Computed values

Crystal; Space group; Case; Theory; Remark; Result
zircon (ZrSiO4); -; complex formed by H in an interstitial position and H in an interstitial position, charge +1, spin 1/2, about C1 symmetry, nucleus: O with 1 Si at 1.61 Å and 2 Zr at 2.17 to 2.20 Å, 2.17 Å from the atom with the most spin; PBEsol on HSE06 geometries; "this charge is never the stable one; the sign means little, as η is near 1"; ¹⁷O quadrupolar coupling constant CQ 2.36 MHz
monoclinic ZrO2; P2_1/c; In replacing Zr, charge +1, spin 1, about C1 symmetry, nucleus: O with 3 Zr at 2.05 to 2.18 Å, 2.7 Å from the atom with the most spin; r²SCAN on HSE06 geometries; a lower, rearranged state exists; "¹⁷O quadrupolar coupling constant CQ -1.87 MHz; spin density integrated over the atom's Voronoi cell 0.098 electrons"
ferroelectric orthorhombic HfO2; -; Ti replacing Hf, charge -2, spin 1, about C1 symmetry, nucleus: O with 2 Hf at 2.03 to 2.04 Å and 1 Ti at 2.15 Å, 2.15 Å from the atom with the most spin; DD-PBE0 on HSE06 geometries; "the electron may be partly the host's own; the sign means little, as η is near 1"; ¹⁷O quadrupolar coupling constant CQ 1.22 MHz
α-Al2O3; -; Tc replacing Al, charge 0, spin 1, about C1 symmetry, nucleus: O with 3 Al at 1.83 to 1.98 Å and 1 Tc at 2.00 Å, 2.0 Å from the atom with the most spin; r²SCAN on HSE06 geometries; -; "¹⁷O quadrupolar coupling constant CQ 2.60 MHz; spin density integrated over the atom's Voronoi cell 0.090 electrons"
zircon-type HfSiO4; -; complex formed by Al replacing Si and a vacancy on the O sublattice, charge 0, spin 1/2, about Cs symmetry, nucleus: O with 1 Al at 1.72 Å and 2 Hf at 2.04 to 2.20 Å, 1.72 Å from the atom with the most spin, mean of 2 alike; r²SCAN on HSE06 geometries; -; "¹⁷O quadrupolar coupling constant CQ 1.44 MHz; spin density integrated over the atom's Voronoi cell 0.023 electrons"
ordered Hf0.5Zr0.5O2; Pc; complex formed by La replacing Zr and Ti replacing Hf, polar orthorhombic phase, Hf and Zr in alternate (001) planes, charge 0, spin 1/2, about C1 symmetry, nucleus: O with 2 Zr at 2.05 to 2.18 Å and 1 Hf at 2.11 Å, 2.62 Å from the atom with the most spin; PBEsol on HSE06 geometries; "a lower, rearranged state exists; the sign means little, as η is near 1"; ¹⁷O quadrupolar coupling constant CQ 0.46 MHz
alpha-quartz SiO2; -; complex formed by As replacing Si and S replacing O, charge 0, spin 1/2, about C1 symmetry, nucleus: O with 1 Si at 1.62 Å and 1 As at 1.75 Å, 3.03 Å from the atom with the most spin; r²SCAN on HSE06 geometries; -; "¹⁷O quadrupolar coupling constant CQ -7.59 MHz; spin density integrated over the atom's Voronoi cell 0.010 electrons"
hexagonal La2O3; -; complex formed by Zr replacing La and a vacancy on the O sublattice, charge 0, spin 1/2, on the O site with 4 La at a mean 2.39 Å, about Cs symmetry, nucleus: O with 1 Zr at 2.06 Å and 3 La at 2.37 to 2.46 Å, 2.06 Å from the atom with the most spin, mean of 2 alike; DD-PBE0 on HSE06 geometries; "this charge is never the stable one; the sign means little, as η is near 1"; ¹⁷O quadrupolar coupling constant CQ -0.68 MHz
tetragonal rutile SnO2; -; Mn replacing Sn, charge 0, spin 3/2, about D2h symmetry, nucleus: O with 1 Mn at 1.94 Å and 2 Sn at 2.08 to 2.09 Å, 1.94 Å from the atom with the most spin, mean of 4 alike; r²SCAN on HSE06 geometries; -; "¹⁷O quadrupolar coupling constant CQ 6.78 MHz; spin density integrated over the atom's Voronoi cell 0.011 electrons"
rutile TiO2; P4_2/mnm; Pt replacing Ti, charge +1, spin 1/2, about C1 symmetry, nucleus: O with 3 Ti at 1.93 to 1.99 Å, 2.76 Å from the atom with the most spin, mean of 2 alike; r²SCAN on HSE06 geometries; -; "¹⁷O quadrupolar coupling constant CQ 1.49 MHz; spin density integrated over the atom's Voronoi cell 0.018 electrons"
β-Ga2O3; C2/m; complex formed by Al replacing Ga and Fe replacing Ga, charge +1, spin 2, on the Ga site with 6 O at a mean 2.00 Å and the Ga site with 6 O at a mean 2.00 Å, about C1 symmetry, nucleus: O with 1 Fe at 1.86 Å, 1 Ga at 1.90 Å and 1 Al at 1.99 Å, 1.86 Å from the atom with the most spin; HSE; "the ground state is unsure; the sign means little, as η is near 1"; "¹⁷O quadrupolar coupling constant CQ 5.78 MHz; asymmetry of the EFG tensor 0.92"
antiferrodistortive SrTiO3; -; complex formed by Mg replacing Ti and H in an interstitial position, charge 0, spin 1/2, about C1 symmetry, nucleus: O with 2 Ti at 1.92 to 2.05 Å and 2 Sr at 2.66 to 2.69 Å, 2.55 Å from the atom with the most spin; r²SCAN on HSE06 geometries; "this charge is never the stable one; some of the distortion may be the host's own"; "¹⁷O quadrupolar coupling constant CQ -2.51 MHz; spin density integrated over the atom's Voronoi cell 0.156 electrons"
cubic Y2O3; Ia-3; vacancy of O next to a vacancy of Y, charge -2, spin 1/2, on the Y site with 6 O at a mean 2.28 Å, about C1 symmetry, nucleus: O with 4 Y at 2.23 to 2.38 Å, 2.25 Å from the atom with the most spin; DD-PBE0 on HSE06 geometries; the sign means little, as η is near 1; ¹⁷O quadrupolar coupling constant CQ -0.80 MHz
wurtzite ZnO; -; complex formed by Cu replacing Zn and Na replacing Zn, charge 0, spin 1, about Cs symmetry, nucleus: O with 1 Cu at 1.84 Å, 2 Zn at 1.97 Å and 1 Na at 2.25 Å, 1.84 Å from the atom with the most spin; PBEsol on HSE06 geometries; the sign means little, as η is near 1; ¹⁷O quadrupolar coupling constant CQ -3.14 MHz
MgO; Fm-3m; complex formed by F replacing O and a vacancy on the Mg sublattice, charge +2, spin 3/2, about C2v symmetry, nucleus: O with 6 Mg at 2.08 to 2.14 Å, 2.93 Å from the atom with the most spin, mean of 4 alike; r²SCAN on HSE06 geometries; HSE06, which gave the structure, may spread the hole too far; "¹⁷O quadrupolar coupling constant CQ -0.74 MHz; spin density integrated over the atom's Voronoi cell 0.039 electrons"
InGaZnO4; P2/m; complex formed by Li replacing Zn and F in an interstitial position, Ga and Zn ordered in rows, charge +1, spin 3/2, about C1 symmetry, nucleus: O with 2 Ga at 1.83 to 2.05 Å and 1 Zn at 2.21 Å, with the most spin; r²SCAN on HSE06 geometries; -; "¹⁷O quadrupolar coupling constant CQ -8.07 MHz; spin density integrated over the atom's Voronoi cell 0.565 electrons"